First-principles data

Q: What does SG4 give for ordered NaBr₀.₇₅I₀.₂₅ (space group #221)?
A: The incompressibility is 18 GPa.

Q: What does PET-OMAD-S (machine-learned potential) give for ScPt₂Zn (space group #123)?
A: The incompressibility is 158 GPa.

Task: estimate the PBEsol result for Ti₃Mo₃Au₂ (space group #155).
Answer: incompressibility 202 GPa

Q: What does PBEsol give for Sr2AgAu3Al6 (space group P-6m2)?
A: The incompressibility is 85 GPa.

Task: estimate the MACE-MPA-0 (machine-learned potential) result for TiNb₂Ga (space group #131).
Answer: incompressibility 127 GPa

Q: What does PET-OMat-S (machine-learned potential) give for BaCdSn (space group #44)?
A: The incompressibility is 29 GPa.

Task: estimate the PBEsol result for CdMg5S4Te2 (space group P3m1).
Answer: incompressibility 48 GPa

Task: estimate the PBEsol result for InGa₂As₂Sb (space group #156).
Answer: incompressibility 55 GPa

Q: What does PET-OMat-S (machine-learned potential) give for Eu₂Ag₆AlGa₃ (space group #187)?
A: The incompressibility is 63 GPa.

Q: What does PBEsol give for Sc₃AgGa₂ (space group #123)?
A: The incompressibility is 88 GPa.

Task: estimate the PBEsol result for InGa3P2As2 (space group P-4m2).
Answer: incompressibility 72 GPa

Q: What does PBEsol give for KBaTi₂O₆ (space group #25)?
A: The incompressibility is 125 GPa.

Task: estimate the PBEsol result for Ga₆NP₅ (space group #25).
Answer: incompressibility 93 GPa

Task: estimate the PBEsol result for SrMgAsO₄F (space group #15).
Answer: incompressibility 86 GPa

Q: What does PBEsol give for Hf₄CN (space group #65)?
A: The incompressibility is 196 GPa.

Q: What does BEEF-vdW give for KTlTe₂ (space group #140)?
A: The incompressibility is 16 GPa.

Task: estimate the rVV10 result for ScSiTe₃ (space group #162).
Answer: incompressibility 28 GPa

Q: What does PBEsol give for Na₂MgZrS₄ (space group #10)?
A: The incompressibility is 53 GPa.

Q: What does PBEsol give for Tl₂PbI₃Cl (space group #8)?
A: The incompressibility is 11 GPa.

Task: estimate the PBEsol result for Na2LiSe3 (space group Cm).
Answer: incompressibility 19 GPa

Q: What does PET-OMAD-S (machine-learned potential) give for Al₂CTe (space group #115)?
A: The incompressibility is 91 GPa.

Task: estimate the PBEsol result for LiCa₂AgI₆ (space group #146).
Answer: incompressibility 23 GPa

Q: What does MACE-MPA-0 (machine-learned potential) give for SrBi₂ZrO₆ (space group #148)?
A: The incompressibility is 75 GPa.

Q: What does PBEsol give for Ba₄Hf₃O₁₀ (space group #139)?
A: The incompressibility is 143 GPa.

Task: estimate the PET-OMat-S (machine-learned potential) result for Cd₃PbSe₄ (space group #221).
Answer: incompressibility 53 GPa

Task: estimate the PBEsol result for Y₂Mn₂Ga (space group #65).
Answer: incompressibility 91 GPa

Task: estimate the LDA result for ordered AlAs₀.₂₅Sb₀.₇₅ (space group #156).
Answer: incompressibility 60 GPa

Task: estimate the PET-OMat-S (machine-learned potential) result for CsZnSbBr₄Cl₂ (space group #5).
Answer: incompressibility 12 GPa

Q: What does r2SCAN give for NbPt (space group Pmma)?
A: The incompressibility is 247 GPa.

Task: estimate the PBEsol result for LaLuCu₂O₂Te₂ (space group #99).
Answer: incompressibility 81 GPa

Task: estimate the PBEsol result for BaAgAuS₂ (space group #67).
Answer: incompressibility 62 GPa

Q: What does PBEsol give for Nb₃MoRu₂ (space group #123)?
A: The incompressibility is 246 GPa.